Simulation summary

According to DFT (LDA), monoclinic ZrSiC2 [Cm] has a mean atomic volume of 12.1 Å³/atom.

According to DFT-PBE, cubic lithium lead triiodide [Pm-3m] has a computed band gap of 1.42 eV.

According to PET-OMat-S (machine-learned potential), galena (lead monosulfide) [Fm-3m] (biaxial ε∥ = +0.75%, (001) plane) has an elastic strain energy of 1.185 meV per atom and an avg. in-plane stress (+ = tension) of 0.918 GPa.

According to HSE06@PBE, cubic perovskite calcium metastannate [Pm-3m] has a computed minimum direct energy gap of 4.589 eV.